When In incorporated on the Zr sublattice in monoclinic zirconia (charge +1, spin 1, about C1 symmetry, nucleus: Zr with 7 O at 2.08 to 2.21 Å, 3.75 Å from the atom with the most spin) is calculated with HSE06 (remark: a lower, rearranged state exists), the ⁹¹Zr nuclear quadrupole coupling constant (NQCC) is -34.8 MHz, the asymmetry of the EFG tensor is 0.56, the integrated spin magnetization in the atom's Voronoi volume is -0.020 electrons, the site-projected net spin of s character (PAW sphere) is -0.003 electrons, the net p-electron spin within the atom's projector augmented-wave sphere is -0.001 electrons and the Nd↑ − Nd↓ in the atom's PAW sphere is -0.015 electrons. We ran PBEsol on HSE06 geometries on the La–Ti complex (La_Zr–Ti_Hf) in ordered Hf0.5Zr0.5O2 [Pc, monoclinic] (polar orthorhombic phase, Hf and Zr in alternate (001) planes, charge 0, spin 1/2, about C1 symmetry, nucleus: Zr with 7 O at 2.03 to 2.29 Å, 2.17 Å from the atom with the most spin) (remark: a lower, rearranged state exists) and found that its ⁹¹Zr nuclear quadrupole coupling constant (NQCC) is 34.5 MHz and its integrated spin magnetization in the atom's Voronoi volume is -0.011 electrons.